tetragonal AlBeCuHgTe4 (space group I-4) | DD-RSH-CAM with spin-orbit coupling | calculated band gap: 1.93 eV
orthorhombic Ba2NO2Pd (space group Immm) | r2SCAN | calculated band gap: 0.00 eV
orthorhombic HfZrO4 (hafnium zirconate) (space group Pmma) | HSE06 | calculated band gap: 5.66 eV
monoclinic O3TeZr2 (space group P21/c) | HSE06 | calculated band gap: 1.41 eV
orthorhombic CuMg4O5 (space group Pnnm) | HSE06 | calculated band gap: 3.62 eV
rhombohedral F6Li2V (space group R-3) | HSE06 | calculated band gap: 3.29 eV
orthorhombic HfMnN2 (space group Pna21) | HSE06 | calculated band gap: 2.53 eV
rhombohedral Si3C3H (space group R-3m) | HSE06 | calculated band gap: 2.01 eV
orthorhombic AcO4V (space group Pnma) | G0W0 with spin-orbit coupling | calculated band gap: 6.07 eV
monoclinic Sr3WO6 (tristrontium tungstate) (space group P21/c) | HSE06 | calculated band gap: 4.60 eV
rhombohedral Al2Mg2Se5 (space group R-3m) | HSE06 | calculated band gap: 2.13 eV
Cu21W11Se4S40 (space group C2) | r2SCAN | calculated band gap: 0.00 eV